DFT results

Task: estimate the HSE06 result for Si on In's site next to Zn on In's site in bixbyite In2O3 [Ia-3] (charge +1, spin 1/2, on the In site with 6 O at a mean 2.19 Å and the In site with 6 O at a mean 2.19 Å, about C1 symmetry, nucleus: In with 6 O at 2.12 to 2.33 Å, 2.12 Å from the atom with the most spin) (remark: a lower, rearranged state exists; the isotropic part lacks core polarization).
Answer: isotropic ¹¹⁵In hyperfine coupling a -142 MHz and axial ¹¹⁵In hyperfine coupling b (A∥ = a + 2b) -4.60 MHz

Task: estimate the r²SCAN on HSE06 geometries result for Rh incorporated on the Ga sublattice (Rh(Ga)) in InGaZnO4 [P2/m] (Ga and Zn ordered in rows, charge -1, spin 1/2, about Cs symmetry, nucleus: In with 6 O at 2.15 to 2.23 Å, 3.63 Å from the atom with the most spin, mean of 2 alike) (remark: the isotropic part lacks core polarization).
Answer: isotropic ¹¹⁵In hyperfine coupling a -10.1 MHz and axial ¹¹⁵In hyperfine coupling b (A∥ = a + 2b) 0.30 MHz